c-In2O3, substitutional C impurity at the In site (C_{In}), off-center C at the In(C2) site, vacancy-interstitial-like geometry, charge state +1, defect density 1e20 cm⁻³, electron-phonon scattering not included by r2SCAN + T-matrix and Boltzmann transport (remark: this method missed its lab check on dopants that give free carriers; the defect's scattering is probably a little low; rough, as an atom is too loosely held to be harmonic) => mean phonon-defect scattering rate (0.5 THz) 0.25 ns⁻¹, mean phonon-defect scattering rate (1 THz) 4.1 ns⁻¹, mean phonon-defect scattering rate (1.5 THz) 24 ns⁻¹, mean phonon-defect scattering rate (2 THz) 87 ns⁻¹, mean phonon-defect scattering rate (3 THz) 150 ns⁻¹, mean phonon-defect scattering rate (4 THz) 140 ns⁻¹
GaInO4Zn [R3m, no. 160], interstitial F atom (F_{i}), ordered approximant, net defect charge -1 e, 1×10²⁶ defects/m³, e-ph scattering omitted by HSE06 (partly with r2SCAN force constants) + T-matrix and Boltzmann transport (remark: the same calculation in r2SCAN missed its lab check on dopants that give free carriers; the defect's scattering is probably a little low; the real, disordered material conducts heat much less well) => mean phonon-defect scattering rate (0.5 THz) 0.025 ns⁻¹, mean phonon-defect scattering rate (1 THz) 0.42 ns⁻¹, mean phonon-defect scattering rate (1.5 THz) 2.5 ns⁻¹, mean phonon-defect scattering rate (2 THz) 16 ns⁻¹, mean phonon-defect scattering rate (3 THz) 52 ns⁻¹, mean phonon-defect scattering rate (4 THz) 57 ns⁻¹
monoclinic HfO2 [P21/c, no. 14], substitutional C impurity at the Hf site (C_{Hf}), charge state -4, off-site C (interstitial–vacancy-like), free-carrier scattering neglected, defect concentration 1×10²⁰ cm⁻³ by r2SCAN + T-matrix and Boltzmann transport (remark: this method missed its lab check on dopants that give free carriers; the defect's scattering is probably a little low; the host's anharmonic force constants fit less well than usual) => mean phonon-defect scattering rate (1.5 THz) 24 ns⁻¹, mean phonon-defect scattering rate (2 THz) 84 ns⁻¹, mean phonon-defect scattering rate (3 THz) 150 ns⁻¹, mean phonon-defect scattering rate (4 THz) 140 ns⁻¹, mean phonon-defect scattering rate (6 THz) 170 ns⁻¹, mean phonon-defect scattering rate (8 THz) 180 ns⁻¹
wurtzite OZn [P63mc, no. 186], substitutional Ga impurity at the Zn site (Ga_{Zn}), defects of charge +1 at 1 × 10²⁰ cm⁻³, no scattering by free electrons or holes by r2SCAN + T-matrix and Boltzmann transport (remark: this method missed its lab check on dopants that give free carriers; the defect's scattering is probably a little low) => mean phonon-defect scattering rate (1.5 THz) 0.53 ns⁻¹, mean phonon-defect scattering rate (2 THz) 1.5 ns⁻¹, mean phonon-defect scattering rate (3 THz) 11 ns⁻¹, mean phonon-defect scattering rate (4 THz) 15 ns⁻¹
4H-CSi, substitutional Ge impurity at the C site (Ge_{C}), polytype 4H, C h-site, defect charge +2, spin 2S = 2, no carrier-phonon scattering, N_def = 1×10²⁰ cm⁻³ by r2SCAN + T-matrix and Boltzmann transport (remark: this method missed its lab check on dopants that give free carriers; the defect's scattering is probably a little low; leaves out scattering by the defect's spin or reorientation; rough, as its electronic state depends on the k-points; the force constants are rough; sensitive to a small gap between the defect's levels) => mean phonon-defect scattering rate (2 THz) 1.8 ns⁻¹, mean phonon-defect scattering rate (3 THz) 15 ns⁻¹, mean phonon-defect scattering rate (4 THz) 170 ns⁻¹, mean phonon-defect scattering rate (6 THz) 260 ns⁻¹, mean phonon-defect scattering rate (8 THz) 200 ns⁻¹, mean phonon-defect scattering rate (12 THz) 140 ns⁻¹
w-AlN, interstitial Ta atom (Ta_{i}), defects of charge +5 at 1 × 10²⁰ cm⁻³, no scattering by free electrons or holes by PBEsol (partly with r2SCAN force constants) + T-matrix and Boltzmann transport (remark: the same calculation in r2SCAN missed its lab check on dopants that give free carriers; the defect's scattering is probably a little low) => mean phonon-defect scattering rate (2 THz) 26 ns⁻¹, mean phonon-defect scattering rate (3 THz) 130 ns⁻¹, mean phonon-defect scattering rate (4 THz) 200 ns⁻¹, mean phonon-defect scattering rate (6 THz) 240 ns⁻¹, mean phonon-defect scattering rate (8 THz) 310 ns⁻¹, mean phonon-defect scattering rate (12 THz) 400 ns⁻¹
beta-Ga2O3, substitutional Fe impurity at the Ga site (Fe_{Ga}), octahedral Ga site, charge +2, 3 unpaired electrons, no free-carrier scattering, 1e20 defects/cm³ by HSE06 (partly with r2SCAN force constants) + T-matrix and Boltzmann transport (remark: the same calculation in r2SCAN missed its lab check on dopants that give free carriers; the defect's scattering is probably a little low; leaves out scattering by the defect's spin or reorientation; the change in the bonds probably reaches beyond the atoms calculated) => mean phonon-defect scattering rate (1.5 THz) 2.7 ns⁻¹, mean phonon-defect scattering rate (2 THz) 10 ns⁻¹, mean phonon-defect scattering rate (3 THz) 37 ns⁻¹, mean phonon-defect scattering rate (4 THz) 64 ns⁻¹, mean phonon-defect scattering rate (6 THz) 80 ns⁻¹
C [Fd-3m, no. 227], interstitial Ti atom (Ti_{i}), 1 × 10²⁰ neutral defects per cubic centimeter by HSE06 (partly with r2SCAN force constants) + T-matrix and Boltzmann transport (remark: the same calculation in r2SCAN missed its lab check; from a small supercell, whose images affect the defect strongly) => mean phonon-defect scattering rate (4 THz) 1.2 ns⁻¹, mean phonon-defect scattering rate (6 THz) 8.6 ns⁻¹, mean phonon-defect scattering rate (8 THz) 64 ns⁻¹, mean phonon-defect scattering rate (12 THz) 200 ns⁻¹, mean phonon-defect scattering rate (16 THz) 230 ns⁻¹, mean phonon-defect scattering rate (24 THz) 230 ns⁻¹
diamond cubic Si [Fd-3m, no. 227], interstitial B atom (B_{i}), defects of charge +1 at 1 × 10²⁰ cm⁻³, no scattering by free electrons or holes by PBEsol (partly with r2SCAN force constants) + T-matrix and Boltzmann transport (remark: the same calculation in r2SCAN missed its lab check on dopants that give free carriers; from a small supercell, whose images affect the defect strongly) => mean phonon-defect scattering rate (1 THz) 0.027 ns⁻¹, mean phonon-defect scattering rate (1.5 THz) 0.18 ns⁻¹, mean phonon-defect scattering rate (2 THz) 0.74 ns⁻¹, mean phonon-defect scattering rate (3 THz) 19 ns⁻¹, mean phonon-defect scattering rate (4 THz) 60 ns⁻¹, mean phonon-defect scattering rate (6 THz) 140 ns⁻¹
zinc-blende AlP [F-43m, no. 216], substitutional O impurity at the P site (O_{P}), charge state +1, off-center O, free-carrier scattering neglected, defect concentration 1×10²⁰ cm⁻³ by PBEsol (partly with r2SCAN force constants) + T-matrix and Boltzmann transport (remark: the same calculation in r2SCAN missed its lab check on dopants that give free carriers; the defect's scattering is probably a little low) => mean phonon-defect scattering rate (1 THz) 0.26 ns⁻¹, mean phonon-defect scattering rate (1.5 THz) 1.7 ns⁻¹, mean phonon-defect scattering rate (2 THz) 8.4 ns⁻¹, mean phonon-defect scattering rate (3 THz) 84 ns⁻¹, mean phonon-defect scattering rate (4 THz) 90 ns⁻¹, mean phonon-defect scattering rate (6 THz) 110 ns⁻¹
zinc-blende AsGa, interstitial Zn atom (Zn_{i}), defects of charge +2 at 1 × 10²⁰ cm⁻³, no scattering by free electrons or holes by HSE06 (partly with r2SCAN force constants) + T-matrix and Boltzmann transport (remark: the same calculation in r2SCAN missed its lab check on dopants that give free carriers; the defect's scattering is probably a little low) => mean phonon-defect scattering rate (0.5 THz) 0.022 ns⁻¹, mean phonon-defect scattering rate (1 THz) 0.65 ns⁻¹, mean phonon-defect scattering rate (1.5 THz) 13 ns⁻¹, mean phonon-defect scattering rate (2 THz) 89 ns⁻¹, mean phonon-defect scattering rate (3 THz) 40 ns⁻¹, mean phonon-defect scattering rate (4 THz) 60 ns⁻¹
rock-salt MgO, substitutional Sb impurity at the Mg site (Sb_{Mg}), defects of charge +1 at 1 × 10²⁰ cm⁻³, no scattering by free electrons or holes by r2SCAN + T-matrix and Boltzmann transport (remark: this method missed its lab check on dopants that give free carriers; the defect's scattering is probably a little low) => mean phonon-defect scattering rate (2 THz) 1.9 ns⁻¹, mean phonon-defect scattering rate (3 THz) 20 ns⁻¹, mean phonon-defect scattering rate (4 THz) 310 ns⁻¹, mean phonon-defect scattering rate (6 THz) 150 ns⁻¹, mean phonon-defect scattering rate (8 THz) 140 ns⁻¹, mean phonon-defect scattering rate (12 THz) 190 ns⁻¹
β-Si3N4 [P63/m], In on Si's site, charge -3, In relaxed off the site, like an interstitial beside a vacancy, no free-carrier scattering, 1e20 defects/cm³ by r2SCAN + T-matrix and Boltzmann transport (remark: this method missed its lab check on dopants that give free carriers; the defect's scattering is probably a little low; this method makes the pure crystal's conductivity far too high) => mean phonon-defect scattering rate (2 THz) 5.2 ns⁻¹, mean phonon-defect scattering rate (3 THz) 210 ns⁻¹, mean phonon-defect scattering rate (4 THz) 62 ns⁻¹, mean phonon-defect scattering rate (6 THz) 140 ns⁻¹, mean phonon-defect scattering rate (8 THz) 220 ns⁻¹, mean phonon-defect scattering rate (12 THz) 210 ns⁻¹
alpha-Al2O3 [R-3c], P on Al's site, charge +2, no free-carrier scattering, 1e20 defects/cm³ by PBEsol (partly with r2SCAN force constants) + T-matrix and Boltzmann transport (remark: the same calculation in r2SCAN missed its lab check on dopants that give free carriers; the defect's scattering is probably a little low) => mean phonon-defect scattering rate (2 THz) 0.18 ns⁻¹, mean phonon-defect scattering rate (3 THz) 1.1 ns⁻¹, mean phonon-defect scattering rate (4 THz) 4.3 ns⁻¹, mean phonon-defect scattering rate (6 THz) 68 ns⁻¹, mean phonon-defect scattering rate (8 THz) 97 ns⁻¹, mean phonon-defect scattering rate (12 THz) 130 ns⁻¹
diamond-cubic Ge [Fd-3m, no. 227], substitutional Cu dopant (Cu_{Ge}), defects of charge -3 at 1 × 10²⁰ cm⁻³, no scattering by free electrons or holes by HSE06 (partly with r2SCAN force constants) + T-matrix and Boltzmann transport (remark: the same calculation in r2SCAN missed its lab check on dopants that give free carriers; from a small supercell, whose images affect the defect strongly) => mean phonon-defect scattering rate (0.5 THz) 0.070 ns⁻¹, mean phonon-defect scattering rate (1 THz) 1.3 ns⁻¹, mean phonon-defect scattering rate (1.5 THz) 11 ns⁻¹, mean phonon-defect scattering rate (2 THz) 98 ns⁻¹, mean phonon-defect scattering rate (3 THz) 57 ns⁻¹, mean phonon-defect scattering rate (4 THz) 14 ns⁻¹
zinc-blende GaP, substitutional Si impurity at the Ga site (Si_{Ga}), defects of charge +1 at 1 × 10²⁰ cm⁻³, no scattering by free electrons or holes by r2SCAN + T-matrix and Boltzmann transport (remark: this method missed its lab check on dopants that give free carriers; the defect's scattering is probably a little low) => mean phonon-defect scattering rate (0.5 THz) 0.0040 ns⁻¹, mean phonon-defect scattering rate (1 THz) 0.071 ns⁻¹, mean phonon-defect scattering rate (1.5 THz) 0.42 ns⁻¹, mean phonon-defect scattering rate (2 THz) 1.8 ns⁻¹, mean phonon-defect scattering rate (3 THz) 18 ns⁻¹